According to r2SCAN+rVV10, cubic LaPd3(100)/hexagonal MnTe(10-10) (remark: this method failed a lab check: work of separation) has an ideal work of separation (W_sep) of 2.10 J/m2.
According to r2SCAN+rVV10, orthorhombic Sc2Se3(001)/tetragonal CuInS2(110) has an ideal work of separation (W_sep) of 1.16 J/m2, a closest atomic contact across the interface of 2.56 Å and an interfacial dipole of -0.264 eV.